Calculated properties

Task: estimate the revTPSS result for an ultrathin sheet of Al4PN3.
Answer: conduction band minimum below the vacuum level 3.06 eV

Q: What does DFT (LDA) give for the (11-20) face of Ge3SSeTe (P3m1) (d_slab = 9.9 Å)?
A: The conduction band minimum below the vacuum level is 4.35 eV.

Task: estimate the vdW-DF2 result for the (10-10) face of wurtzite boron nitride (d_slab = 6.6 Å).
Answer: conduction band minimum below the vacuum level 1.53 eV
In the lab, BN (cubic, F-43m) shows an electron affinity of -0.3 eV.

Task: estimate the PBE0@PBE result for the (0001) face of corundum-type indium oxide (R-3c) (d_slab = 7.4 Å).
Answer: conduction band minimum below the vacuum level 4.62 eV
As measured, In2O3 (Ia-3) has an electron affinity of 4.5 eV.

Task: estimate the SCAN result for the (110) face of chalcopyrite zinc tin arsenide (d_slab = 10.3 Å).
Answer: conduction band minimum below the vacuum level 4.58 eV

Task: estimate the hybrid DFT (HSE06) result for the (11-20) surface of ZnHgSSe (P3m1) (8.3 Å film).
Answer: conduction band minimum below the vacuum level 4.23 eV

Task: estimate the HSEsol result for the (11-20) surface of InAlAs2 (P3m1) (8.3 Å film).
Answer: conduction band minimum below the vacuum level 3.63 eV

Task: estimate the PBE+D3(BJ) result for an ultrathin sheet of Mo3SSe5 (Cm) (N = 3 layers) (remark: doubtful).
Answer: conduction band minimum below the vacuum level 3.74 eV

Task: estimate the DFT-PBEsol result for an ultrathin sheet of Ge2SSe (P2_1/m) (N = 2 layers).
Answer: conduction band minimum below the vacuum level 3.59 eV

Q: What does DFT-PBE give for an ultrathin sheet of SnGeS4?
A: The conduction band minimum below the vacuum level is 4.62 eV.

Task: estimate the DFT-PBE result for the (11-20) face of Mg4SiGe (R-3m) (d_slab = 9.0 Å).
Answer: conduction band minimum below the vacuum level 3.40 eV

Task: estimate the DFT-PBEsol result for the (11-20) face of K4ZnP2 (R-3m) (d_slab = 13.9 Å).
Answer: conduction band minimum below the vacuum level 2.28 eV

Q: What does DFT (r2SCAN) give for the (100) face of Sc2GaN3 (Cmc2_1) (d_slab = 5.4 Å)?
A: The conduction band minimum below the vacuum level is 1.91 eV.

Q: What does HSE06@PBE give for the (010) surface of LiInSe2 (Pna21) (4.2 Å film)?
A: The conduction band minimum below the vacuum level is 3.61 eV.

Q: What does DFT-PBE give for the point defect Vac_S^× in a sheet of tin disulfide (supercell size: 36 atoms) (remark: doubtful)?
A: The conduction band minimum below the vacuum level is 5.36 eV.

Task: estimate the DFT-PBEsol result for the (110) surface of Pb2SSe (P4/mmm) (6.0 Å film).
Answer: conduction band minimum below the vacuum level 3.12 eV

Task: estimate the HSE06@PBE result for a (11-20) thin film of yttrium orthoaluminate (~11 Å thick, indexed on the ordered crystal's axes, outermost O replaced by Se).
Answer: conduction band minimum below the vacuum level 3.76 eV

Q: What does DFT-PBE give for the (100) face of alpha-cristobalite silica (d_slab = 7.6 Å)?
A: The conduction band minimum below the vacuum level is 2.30 eV.
Measurements on SiO2 (phase not stated) find an electron affinity of 0.9 eV.

Q: What does rev-vdW-DF2 give for a (001) film of PbS (about 12 Å thick, with Sn for the outermost Pb)?
A: The conduction band minimum below the vacuum level is 3.56 eV.

Q: What does DFT-PBE give for the (11-20) surface of HfSiC2 (P3m1) (8.2 Å film)?
A: The conduction band minimum below the vacuum level is 2.89 eV.

Task: estimate the PBE+D3(BJ) result for an ultrathin sheet of Al2SeS (P-3m1) (N = 3 layers) (remark: doubtful).
Answer: conduction band minimum below the vacuum level 4.14 eV

Q: What does HSE06@PBE give for the (100) face of Bi2OSe2 (P4/nmm) (d_slab = 4.0 Å)?
A: The conduction band minimum below the vacuum level is 4.17 eV.

Q: What does PBE+D3(BJ) give for an ultrathin sheet of Pt3S2Se4 (C2/m) (N = 2 layers)?
A: The conduction band minimum below the vacuum level is 4.62 eV.

Q: What does DFT-PBE give for the (001) face of titanium dioxide (Pnma) (d_slab = 9.0 Å)?
A: The conduction band minimum below the vacuum level is 4.08 eV.
In experiments on TiO2 (phase not stated), the electron affinity is 4.1 eV.

Task: estimate the HSE06@PBE result for the (010) face of Cd3HgZnTe5 (Cm) (d_slab = 6.8 Å).
Answer: conduction band minimum below the vacuum level 3.49 eV

Q: What does hybrid DFT (HSE06) give for a sheet of InGaSeTe (R3m) (2 layers) (remark: doubtful)?
A: The conduction band minimum below the vacuum level is 4.23 eV.

Task: estimate the DFT-PBEsol result for the (11-20) face of ScInN2 (R-3m) (d_slab = 6.5 Å).
Answer: conduction band minimum below the vacuum level 4.22 eV

Task: estimate the PBE+D3(BJ) result for an ultrathin sheet of BiSbTe3 (R3m) (1 layer thick).
Answer: conduction band minimum below the vacuum level 4.26 eV

Q: What does vdW-DF2 give for an ultrathin sheet of β-gallium(II) sulfide (N = 2 layers)?
A: The conduction band minimum below the vacuum level is 4.96 eV.

Task: estimate the DFT-PBE result for the (010) face of silver(III) oxide (Fdd2) (d_slab = 12.8 Å).
Answer: conduction band minimum below the vacuum level 6.66 eV

Task: estimate the DFT-PBE result for the (100) face of zinc sulfate (I-4) (d_slab = 10.0 Å).
Answer: conduction band minimum below the vacuum level 4.00 eV

Q: What does WC give for the (11-20) face of Pb3Sn2S4Se (R3m) (d_slab = 8.5 Å)?
A: The conduction band minimum below the vacuum level is 3.32 eV.